initially bare amorphous HfO2, after replacing 5.0 O per nm² by 2 F each, 1.20 nm² cell; r2SCAN+rVV10 (remark: a rebuilt layer, which a real surface needn't reach; one patch of a glass that a learned potential made); vacuum-level shift ΔE_vac from the unmodified surface, with the slab-interior potential as reference 0.78 eV
initially clean Si(111)-(2×2) adatom–rest-atom surface after adsorption of 1.3 H atoms per nm², cell area 1.53 nm²; HSE06//r2SCAN+rVV10 (remark: r2SCAN+rVV10 missed its lab check on level shifts); vacuum-level shift ΔE_vac from the unmodified surface, with the slab-interior potential as reference -0.05 eV